Simulation summary

## Se [C2/m]
GGA-PBE results
remark: doubtful: the k-mesh, or the interpolation on it, may be too coarse
DOS within ~0.2 eV of E$_{F}$: 0.172 states/eV per atom
average v$_{F}$: 5.895 10⁵ m/s

## La$_{8}$Te [P$\bar{6}$2m], +4.5% biaxial strain parallel to (11$\bar{2}$0)
rev-vdW-DF2 results
DOS within ~0.2 eV of E$_{F}$: 1.385 states/eV per atom

## Ti$_{3}$WC$_{4}$ [R$\bar{3}$m], +2% biaxial strain parallel to (0001)
GGA-PBE results
DOS within ~0.2 eV of E$_{F}$: 0.286 states/eV per atom

## CsCl-type AuMg
r2SCAN+rVV10 results
DOS within ~0.2 eV of E$_{F}$: 0.256 states/eV per atom
average v$_{F}$: 13.66 10⁵ m/s
Voigt–Reuss–Hill shear modulus: 34.98 GPa
Young's modulus E in the Hill approximation: 93.65 GPa
C$_{11}$: 117.5 GPa
C$_{12}$: 86.27 GPa

## BiInCa$_{3}$Ba$_{3}$O$_{2}$ [P$\bar{4}$m2]
r²SCAN results
remark: doubtful
DOS within ~0.2 eV of E$_{F}$: 0.153 states/eV per atom

## BiMn [P6$_{3}$/mmc], -0.75% biaxial strain parallel to (11$\bar{2}$0)
LDA results
remark: doubtful
DOS within ~0.2 eV of E$_{F}$: 0.842 states/eV per atom

## PtPd2NiGe2 [P-4m2]
GGA-PBE results
DOS within ~0.2 eV of E$_{F}$: 0.178 states/eV per atom

## VTiGe$_{4}$ [F222]
GGA-PBEsol results
DOS within ~0.2 eV of E$_{F}$: 0.418 states/eV per atom